Calculated properties

Crystal, Functional, Energy of formation [eV/atom]
cubic rubidium hexaiodostannate(IV), PET-OMat-S (machine-learned potential), -1.00